Calculated properties

[RPBE//rev-vdW-DF2] the reaction TiI4(g) + 3/2 Si2H6(g) → TiSi2(s) + SiI4(g) + 9/2 H2(g) (remark: this method missed its lab check, putting depositions too far uphill): electronic reaction energy = 0.30 eV, reaction free energy with each gas at 1 bar (200 °C) = -1.12 eV, reaction free energy with each gas at 1 bar (300 °C) = -1.38 eV, reaction free energy with each gas at 1 bar (400 °C) = -1.65 eV
[harmonic transition-state theory on optB88-vdW//rev-vdW-DF2] Rh(CH₂CHCH₂)(CO)₂* → Rh(CH₂CHCH)(CO)₂* + H* on Rh(211) precovered with 7.5 CO/nm², supercell area of 1.07 nm² (remark: the same calculation in rev-vdW-DF2 missed its lab check on clean surfaces' barriers; the layer rearranges into a higher form than its reference, and a lower one may exist; the barrier may be too high, as the path starts above the reactants' lowest state; may be too fast, as any rise to the separated fragments isn't counted): log10 of the forward rate constant in s⁻¹ (200 °C) = 3.6, log10 of the forward rate constant in s⁻¹ (300 °C) = 5.2, log10 of the forward rate constant in s⁻¹ (400 °C) = 6.3
[rev-vdW-DF2] elementary reaction MoI₄* → MoI₃* + I* on Si-terminated MoSi₂(112) (tetragonal phase) at a preadsorbed Si coverage of 16.9 nm⁻², supercell area of 1.24 nm² (remark: the layer has a lower arrangement that the search missed; the surface itself rearranges; counts from the reactant's rearranged layer): Mo-I distance in the transition state (breaking bond) = 3.52 Å, magnitude of the transition state's imaginary frequency (rigid slab) = 70 cm-1, net Bader charge on the adsorbate in the transition state = -0.81 e, zero-point correction to the forward barrier = -0.01 eV
[PBEsol on HSE06 geometries] 3C-SiC [F-43m], W incorporated on the Si sublattice, 3C polytype, charge +1, spin 1/2, about D2d symmetry, nucleus: Si with 4 C at 1.88 to 1.89 Å, 4.36 Å from the atom with the most spin, mean of 4 alike (remark: not a gapped ground state in this method; the isotropic part lacks core polarization): isotropic ²⁹Si hyperfine coupling a = -1.46 MHz, axial ²⁹Si hyperfine coupling b (A∥ = a + 2b) = -0.13 MHz
[rev-vdW-DF2] single Au adatom on bare rutile TiO2(110) (remark: the same calculation in r2SCAN+rVV10 missed its lab check on metal adatoms; depends on the slab's thickness): adsorption energy from the free atom (negative if bound) = -0.759 eV
[RPBE//r2SCAN+rVV10] Si(100)-(2×1), with one Cl on each dimer atom, etch step Cl(g) → Cl (on its neighbour Si), with none of the surface's bonds parted (the first reaction of Cl• near the Si-Si back bond of (*O)(*Si)(*SiCl)SiCl; O inserted in one of its back bonds), 1.18 nm² cell (remark: not checked against measurements; without the halogen atom's spin-orbit coupling): adsorption energy before reaction (negative if bound) = -0.09 eV
[HSE06+rVV10 on r2SCAN+rVV10 geometries] one Mg atom on a perfect InSe monolayer without a substrate (remark: not checked against measurements; may not be converged; a lower state that displaces an atom of the sheet isn't counted): barrier to pass through the sheet from its deepest site = 1.14 eV
[r2SCAN+rVV10] trisilylamine adsorbed on hydroxylated monoclinic HfO2(-111), with 2.3 terminal OH, 2.3 bridging OH and 2.3 H2O per nm², molecular adsorption, coverage 0.76 nm⁻²: deformation energy of the surface = 2.46 eV, deformation energy of the adsorbate = 3.03 eV, interaction energy of the deformed adsorbate and surface = -6.23 eV, nonlocal dispersion term of the adsorption energy = -0.65 eV
[PBEsol ΔSCF on r2SCAN+rVV10 geometries] hydroxylated m-ZrO₂(-111) with 2.3 terminal OH, 2.3 bridging OH and 2.3 H₂O per nm², C atom (in C2H5Zn; bonded to 3 H and C) of the adsorbed product of the step O-H* + ZnEt2 → O-ZnEt* + C2H6, θ = 0.75 nm⁻² (remark: not checked against measurements; the product may have lower forms): core-level C 1s binding-energy shift (relative to C bonded to 3 H and C in gaseous ZnEt2) = -1.00 eV
[HSE06-D3(BJ)//r2SCAN+rVV10] bare (110) surface of GaAs, etch step (*AsH)(*Br)2GaBr → the surface without it + GaBr3(g) (GaBr3 leaving; once the site has reacted with 3 HBr), cell area 1.35 nm² (remark: not checked against measurements): reaction energy (to the separated products) = 1.72 eV
[ωB97X-D3(BJ)] transition state for the gas-phase protolysis reaction SnHCl + H₂ → SnH₂ + HCl, singlet reaction channel: magnitude of the imaginary frequency = 890 cm-1, Sn-H distance (additional bond between the two reactants) = 2.19 Å, Sn-H Mayer bond order (additional bond between the two reactants) = 0.14, total Hirshfeld charge on the first reactant's atoms = 0.01 e
[binary-encounter-Bethe (BEB) theory on G0W0 levels//ωB97X-D3(BJ)] gaseous BaMe, name: methylbarium (remark: not checked against measurements; too low, as an outer core shell is left out): total electron-impact ionization cross section at 8 eV = 3.33 Å², total electron-impact ionization cross section at 10 eV = 5.07 Å², total electron-impact ionization cross section at 12 eV = 6.29 Å², total electron-impact ionization cross section at 15 eV = 8.01 Å², total electron-impact ionization cross section at 20 eV = 9.71 Å², total electron-impact ionization cross section at 30 eV = 11.1 Å²